Simulation summary

r2SCAN meta-GGA predicts that Ga₅CuSe₈ (space group P4̄2m) (300 K) has a lattice thermal conductivity within one 100 nm grain (a) of 3.9 W/(m K), a lattice thermal conductivity within one 100 nm grain (b) of 3.9 W/(m K) and a lattice thermal conductivity within one 100 nm grain (c) of 2.3 W/(m K).

r2SCAN+rVV10 predicts that Sr₄SbNTe (space group Cmcm) (300 K) has a lattice thermal conductivity within one 100 nm grain (a) of 1.9 W/(m K), a lattice thermal conductivity within one 100 nm grain (b) of 0.76 W/(m K) and a lattice thermal conductivity within one 100 nm grain (c) of 1.9 W/(m K).

r2SCAN meta-GGA predicts that Na₂GeO₃ (space group Cmc2₁) (600 K) has a lattice thermal conductivity within one 100 nm grain (a) of 1.9 W/(m K), a lattice thermal conductivity within one 100 nm grain (b) of 2.0 W/(m K) and a lattice thermal conductivity within one 100 nm grain (c) of 2.6 W/(m K).

r2SCAN+U predicts that MnNiF₆ (space group R3̄) (300 K) has a lattice thermal conductivity within one 100 nm grain (a) of 5.9 W/(m K), a lattice thermal conductivity within one 100 nm grain (b) of 5.9 W/(m K) and a lattice thermal conductivity within one 100 nm grain (c) of 8.0 W/(m K).

r2SCAN+U gives CoZn₂O₄ (space group P4₁22) (600 K) a lattice thermal conductivity within one 100 nm grain (a) of 3.5 W/(m K), a lattice thermal conductivity within one 100 nm grain (b) of 3.5 W/(m K) and a lattice thermal conductivity within one 100 nm grain (c) of 3.8 W/(m K).

r2SCAN+rVV10 predicts that Ca₅Sb₂Te₂ (space group Cmce) (600 K) has a lattice thermal conductivity within one 100 nm grain (a) of 0.58 W/(m K), a lattice thermal conductivity within one 100 nm grain (b) of 0.51 W/(m K) and a lattice thermal conductivity within one 100 nm grain (c) of 0.58 W/(m K).

r2SCAN meta-GGA gives Y₄N₂S₃ (space group C2/m) (600 K) a lattice thermal conductivity within one 100 nm grain (a) of 2.3 W/(m K), a lattice thermal conductivity within one 100 nm grain (b) of 4.9 W/(m K) and a lattice thermal conductivity within one 100 nm grain (c) of 2.5 W/(m K).

r2SCAN+U gives PdNi₂F₆ (space group P4₂/mnm) (300 K) a lattice thermal conductivity within one 100 nm grain (a) of 6.0 W/(m K), a lattice thermal conductivity within one 100 nm grain (b) of 6.0 W/(m K) and a lattice thermal conductivity within one 100 nm grain (c) of 7.4 W/(m K).

r2SCAN meta-GGA predicts that OsSbS (space group P2₁/c) (600 K) has a lattice thermal conductivity within one 100 nm grain (a) of 7.9 W/(m K), a lattice thermal conductivity within one 100 nm grain (b) of 6.8 W/(m K) and a lattice thermal conductivity within one 100 nm grain (c) of 8.0 W/(m K).

r2SCAN meta-GGA gives ZrBa₃F₁₀ (space group Cmcm) (300 K) a lattice thermal conductivity within one 100 nm grain (a) of 0.86 W/(m K), a lattice thermal conductivity within one 100 nm grain (b) of 0.68 W/(m K) and a lattice thermal conductivity within one 100 nm grain (c) of 1.1 W/(m K).

r2SCAN+rVV10 predicts that Mn2SnSe4 (space group Pnma) (at 300 K) has a lattice thermal conductivity within one 100 nm grain (a) of 0.71 W/(m K), a lattice thermal conductivity within one 100 nm grain (b) of 1.0 W/(m K) and a lattice thermal conductivity within one 100 nm grain (c) of 1.1 W/(m K).

r2SCAN+rVV10 gives AlGa₂Sb₃ (space group I4̄m2) (600 K) a lattice thermal conductivity within one 100 nm grain (a) of 5.8 W/(m K), a lattice thermal conductivity within one 100 nm grain (b) of 5.8 W/(m K) and a lattice thermal conductivity within one 100 nm grain (c) of 3.6 W/(m K).